First-principles data

body-centered cubic Li, started as I-43d; PBEsol; near-Fermi-level density of states (DOS, window half-width ≈ 0.4 eV) 0.477 states/eV per atom; E − E_fcc 6.43 meV atom⁻¹
TiZr6HfN8 in #10, +3% uniaxial strain along [010], other dimensions held; PBE; near-Fermi-level density of states (DOS, window half-width ≈ 0.4 eV) 0.356 states/eV per atom
NbMo3S3Se2Te3 in Pm; PBE+D3(BJ) (remark: doubtful); near-Fermi-level density of states (DOS, window half-width ≈ 0.4 eV) 0.298 states/eV per atom
VNb4ZrN6 in #156; LDA; near-Fermi-level density of states (DOS, window half-width ≈ 0.4 eV) 0.540 states/eV per atom
ordered Ta0.5Nb0.5N in #156, +2% uniaxial strain along [11-20], other dimensions held; rSCAN; near-Fermi-level density of states (DOS, window half-width ≈ 0.4 eV) 0.174 states/eV per atom; strain energy per atom 7.973 meV atom⁻¹; axial stress under uniaxial loading (tensile positive) 12.21 GPa
Zn6AuNi5 in #47, +1% uniaxial strain along [100]; PBEsol; near-Fermi-level density of states (DOS, window half-width ≈ 0.4 eV) 0.347 states/eV per atom; strain energy per atom 0.334 meV atom⁻¹; axial stress under uniaxial loading (tensile positive) 1.025 GPa
δ3-MoN; rev-vdW-DF2; near-Fermi-level density of states (DOS, window half-width ≈ 0.4 eV) 0.410 states/eV per atom; ΔE relative to P63/mmc -10.58 meV atom⁻¹
MoW3GeSi7 in #6, -3% biaxial strain in the (010) plane, other dimensions held; PBEsol; near-Fermi-level density of states (DOS, window half-width ≈ 0.4 eV) 0.116 states/eV per atom; strain energy per atom 51.07 meV atom⁻¹; half-trace of the in-plane stress tensor (compression negative) -21.73 GPa